Calculated properties

* (101̄0) wurtzite GaSb surface [P6₃mc], top layer GaSb, then GaSb, from the bulk band edges: DFT-HSE06 ionization potential 4.7 eV [measured: GaSb (F-43m): ionisation energy = 4.91 eV]
* Sn2IF3 [Cmcm], (100) surface, ending in half a plane of Sn2IF3 over Sn2IF3, from the bulk band edges: DFT-HSE06 ionization potential 5.8 eV
* (001) K₂Ni(SO₄)₂·6H₂O surface [P2₁/c], top layer H, then half a layer of H, OH, 2 O, KH and SO₂H, from the bulk band edges: r²SCAN+U ionization potential 6.6 eV
* (001) Nb₂RuPdSn₂ surface [I4̄2d], top layer Nb₂Sn₂, then RuPd, from the bulk band edges: DFT-HSE06 ionization potential 4.8 eV